Simulation summary

With r²SCAN, we obtain for barium strontium niobium oxide (BaSr3Nb4O12) (No. 123) (remark: metallic, and in good metals electrons carry most of the heat) a bulk over shear modulus of 2.02, a longitudinal sound speed of 7.10 km/s, a transverse sound speed of 3.88 km/s, a mean sound speed of 4.32 km/s, a Debye temperature of 543 K and a minimum lattice thermal conductivity of 1.5 W/(m K).